Compound	Symmetry	Case	Functional	HSE06+MBD lattice energy [kJ mol⁻¹]
tetraarsenic trisulfide (As4S3)	P2_1/m	scheme: MBD, parts: molecules	HSE06+MBD (on r2SCAN+rVV10's structures)	75.1